GeSi3 (Cmcm, #63) was studied in PBEsol, where its lattice parameter a equals 7.775 Å, its cell parameter along the b axis equals 10.98 Å and its unit-cell edge length c equals 3.892 Å.